Simulation summary

Q: What does r2SCAN give for Ba₂PdPaO₆ [P4/mmm]?
A: The field gradient Vzz (Ba) is 5.03 ×10²¹ V/m², the field gradient's asymmetry (Ba) is 0.00, the quadrupole coupling size (Ba) is 28.7 MHz and the highest NQR line (Ba) is 14.3 MHz.

Task: estimate the r2SCAN result for KBaLaF6 [P-6].
Answer: field gradient Vzz (K) 2.82 ×10²¹ V/m², field gradient's asymmetry (K) 0.00, quadrupole coupling size (K) 4.12 MHz, highest NQR line (K) 2.06 MHz, field gradient Vzz (Ba) 5.30 ×10²¹ V/m² and field gradient's asymmetry (Ba) 0.00

Q: What does r2SCAN give for BaPt6B4 [P-3m1]?
A: The field gradient Vzz (Ba) is 13.9 ×10²¹ V/m², the field gradient's asymmetry (Ba) is 0.00, the quadrupole coupling size (Ba) is 79.5 MHz and the highest NQR line (Ba) is 39.8 MHz.

Task: estimate the r2SCAN result for Ta₂Ru₅AlB₂ [P4/mbm].
Answer: field gradient Vzz (Ta) 10.2 ×10²¹ V/m², field gradient's asymmetry (Ta) 0.09, quadrupole coupling size (Ta) 781 MHz, highest NQR line (Ta) 167 MHz, field gradient Vzz (Al) 0.59 ×10²¹ V/m² and field gradient's asymmetry (Al) 0.00

Task: estimate the r2SCAN result for CaHgPb [P6₃/mmc].
Answer: field gradient Vzz (Ca) 0.55 ×10²¹ V/m², field gradient's asymmetry (Ca) 0.00, quadrupole coupling size (Ca) 0.540 MHz, highest NQR line (Ca) 0.116 MHz, field gradient Vzz (Pb) -23.7 ×10²¹ V/m² and field gradient's asymmetry (Pb) 0.00

Q: What does r2SCAN give for Ta₄Nb₅V [P4/mmm]?
A: The field gradient Vzz (V) is -0.58 ×10²¹ V/m², the field gradient's asymmetry (V) is 0.00, the quadrupole coupling size (V) is 0.731 MHz and the highest NQR line (V) is 0.157 MHz.

Task: estimate the r2SCAN result for SrEu(CN₂)Br₂ [Cm].
Answer: field gradient Vzz (Sr) 2.29 ×10²¹ V/m², field gradient's asymmetry (Sr) 0.89, quadrupole coupling size (Sr) 16.9 MHz, highest NQR line (Sr) 2.62 MHz, field gradient Vzz (Eu) 5.94 ×10²¹ V/m² and field gradient's asymmetry (Eu) 0.62

Q: What does r2SCAN give for MgCu₃P₂ [C2/m]?
A: The field gradient Vzz (Mg) is 0.60 ×10²¹ V/m², the field gradient's asymmetry (Mg) is 0.11, the quadrupole coupling size (Mg) is 2.90 MHz and the highest NQR line (Mg) is 0.868 MHz.

Task: estimate the r²SCAN+rVV10 result for Cs₂LiIrBr₆ [P3̄m1].
Answer: field gradient Vzz (Cs) 4.58 ×10²¹ V/m², field gradient's asymmetry (Cs) 0.00, quadrupole coupling size (Cs) 0.380 MHz, highest NQR line (Cs) 0.081 MHz, field gradient Vzz (Li) 0.014 ×10²¹ V/m² and field gradient's asymmetry (Li) 0.00

Task: estimate the r²SCAN+rVV10 result for HfGeCl₆ [P3̄1c].
Answer: field gradient Vzz (Hf) 1.53 ×10²¹ V/m², field gradient's asymmetry (Hf) 0.00, quadrupole coupling size (Hf) 125 MHz, highest NQR line (Hf) 26.8 MHz, field gradient Vzz (Ge) 0.41 ×10²¹ V/m² and field gradient's asymmetry (Ge) 0.00

Task: estimate the r2SCAN result for Sc₅FeCu₄ [P4/mmm].
Answer: field gradient Vzz (Fe) -3.33 ×10²¹ V/m² and field gradient's asymmetry (Fe) 0.00

Q: What does r²SCAN+rVV10 give for CaGe₃Br₈ [R3̄m]?
A: The field gradient Vzz (Ca) is 0.46 ×10²¹ V/m², the field gradient's asymmetry (Ca) is 0.00, the quadrupole coupling size (Ca) is 0.458 MHz, the highest NQR line (Ca) is 0.098 MHz, the field gradient Vzz (Ge) is 0.79 ×10²¹ V/m² and the field gradient's asymmetry (Ge) is 0.09.

Task: estimate the r2SCAN result for CeMgSn [Pnma].
Answer: field gradient Vzz (Mg) -0.52 ×10²¹ V/m², field gradient's asymmetry (Mg) 0.91, quadrupole coupling size (Mg) 2.49 MHz, highest NQR line (Mg) 0.667 MHz, field gradient Vzz (Sn) 11.8 ×10²¹ V/m² and field gradient's asymmetry (Sn) 0.15

Q: What does r²SCAN+rVV10 give for MgTlBi [Pnma]?
A: The field gradient Vzz (Bi) is 16.2 ×10²¹ V/m², the field gradient's asymmetry (Bi) is 0.91, the quadrupole coupling size (Bi) is 165 MHz and the highest NQR line (Bi) is 25.6 MHz.

Task: estimate the r2SCAN result for plutonium sesquicarbide [I4̄3d].
Answer: field gradient Vzz (C) -3.75 ×10²¹ V/m² and field gradient's asymmetry (C) 0.22

Task: estimate the r2SCAN result for KNaNbOF5 [Pna21].
Answer: field gradient Vzz (O) -4.57 ×10²¹ V/m², field gradient's asymmetry (O) 0.14, quadrupole coupling size (O) 2.83 MHz and highest NQR line (O) 0.845 MHz

Task: estimate the r2SCAN result for Mg₈PdAu₂ [Immm].
Answer: field gradient Vzz (Pd) -3.31 ×10²¹ V/m², field gradient's asymmetry (Pd) 0.87, quadrupole coupling size (Pd) 52.8 MHz and highest NQR line (Pd) 14.3 MHz

Q: What does r2SCAN give for LiSrAgGeS₄ [I4̄]?
A: The field gradient Vzz (Li) is 0.173 ×10²¹ V/m², the field gradient's asymmetry (Li) is 0.00, the quadrupole coupling size (Li) is 0.168 MHz, the highest NQR line (Li) is 0.084 MHz, the field gradient Vzz (Ag) is 13.7 ×10²¹ V/m² and the field gradient's asymmetry (Ag) is 0.00.

Task: estimate the r2SCAN result for YZnSi [P6₃/mmc].
Answer: field gradient Vzz (Y) 0.94 ×10²¹ V/m², field gradient's asymmetry (Y) 0.00, field gradient Vzz (Zn) 2.49 ×10²¹ V/m², field gradient's asymmetry (Zn) 0.00, quadrupole coupling size (Zn) 7.36 MHz and highest NQR line (Zn) 2.21 MHz

Q: What does r²SCAN+rVV10 give for YInGeS₄ [P2₁]?
A: The field gradient Vzz (Ge) is -2.51 ×10²¹ V/m², the field gradient's asymmetry (Ge) is 0.92, the quadrupole coupling size (Ge) is 11.9 MHz and the highest NQR line (Ge) is 1.84 MHz.

Task: estimate the r²SCAN+rVV10 result for C₁₄H₁₄AgClN₄O₆ [C2/c].
Answer: field gradient Vzz (Ag) -20.5 ×10²¹ V/m², field gradient's asymmetry (Ag) 0.35, field gradient Vzz (Cl) -0.20 ×10²¹ V/m², field gradient's asymmetry (Cl) 0.32, quadrupole coupling size (Cl) 0.396 MHz and highest NQR line (Cl) 0.201 MHz

Q: What does r2SCAN give for BaNiS₂ [P4/nmm]?
A: The field gradient Vzz (Ba) is 6.06 ×10²¹ V/m², the field gradient's asymmetry (Ba) is 0.14, the quadrupole coupling size (Ba) is 34.6 MHz, the highest NQR line (Ba) is 17.3 MHz, the field gradient Vzz (Ni) is 0.93 ×10²¹ V/m² and the field gradient's asymmetry (Ni) is 0.79.

Task: estimate the r2SCAN result for La₆MgSn₂S₁₄ [P3].
Answer: field gradient Vzz (Mg) 0.176 ×10²¹ V/m², field gradient's asymmetry (Mg) 0.00, quadrupole coupling size (Mg) 0.845 MHz and highest NQR line (Mg) 0.253 MHz

Q: What does r²SCAN+rVV10 give for TlBeMnTe₃ [Cmcm]?
A: The field gradient Vzz (Tl) is 2.14 ×10²¹ V/m², the field gradient's asymmetry (Tl) is 0.94, the field gradient Vzz (Be) is 0.12 ×10²¹ V/m², the field gradient's asymmetry (Be) is 1, the quadrupole coupling size (Be) is 0.147 MHz and the highest NQR line (Be) is 0.085 MHz.

Q: What does r²SCAN+rVV10 give for PbBiBS₄ [P2₁]?
A: The field gradient Vzz (Pb) is -14.9 ×10²¹ V/m², the field gradient's asymmetry (Pb) is 0.48, the field gradient Vzz (Bi) is -29.3 ×10²¹ V/m², the field gradient's asymmetry (Bi) is 0.70, the quadrupole coupling size (Bi) is 299 MHz and the highest NQR line (Bi) is 47.7 MHz.

Q: What does r2SCAN give for Pd₉Pt₂Ag [P4/mmm]?
A: The field gradient Vzz (Ag) is 0.99 ×10²¹ V/m² and the field gradient's asymmetry (Ag) is 0.00.

Q: What does r²SCAN+rVV10 give for AcHBrCl [R3m]?
A: The field gradient Vzz (Br) is 1.21 ×10²¹ V/m², the field gradient's asymmetry (Br) is 0.00, the quadrupole coupling size (Br) is 9.01 MHz, the highest NQR line (Br) is 4.50 MHz, the field gradient Vzz (Cl) is -0.67 ×10²¹ V/m² and the field gradient's asymmetry (Cl) is 0.00.

Q: What does r²SCAN+rVV10 give for Y3In3UTe8 [R-3m]?
A: The field gradient Vzz (Y) is 0.52 ×10²¹ V/m², the field gradient's asymmetry (Y) is 0.65, the field gradient Vzz (In) is -0.88 ×10²¹ V/m², the field gradient's asymmetry (In) is 0.12, the quadrupole coupling size (In) is 16.5 MHz and the highest NQR line (In) is 2.74 MHz.

Q: What does r2SCAN give for Ba2Pd5Ga3 [Ibam]?
A: The field gradient Vzz (Ba) is -4.44 ×10²¹ V/m², the field gradient's asymmetry (Ba) is 0.27, the quadrupole coupling size (Ba) is 25.3 MHz and the highest NQR line (Ba) is 12.8 MHz.

Task: estimate the r2SCAN result for RbInZrF₆ [P3̄1c].
Answer: field gradient Vzz (F) 2.55 ×10²¹ V/m² and field gradient's asymmetry (F) 0.73

Q: What does r2SCAN give for IrCuSn₂ [P3̄m1]?
A: The field gradient Vzz (Cu) is -6.42 ×10²¹ V/m², the field gradient's asymmetry (Cu) is 0.00, the quadrupole coupling size (Cu) is 34.1 MHz, the highest NQR line (Cu) is 17.1 MHz, the field gradient Vzz (Sn) is 9.96 ×10²¹ V/m² and the field gradient's asymmetry (Sn) is 0.00.

Q: What does r2SCAN give for La₂CdRhO₆ [P2₁/c]?
A: The field gradient Vzz (Rh) is -17.4 ×10²¹ V/m² and the field gradient's asymmetry (Rh) is 0.14.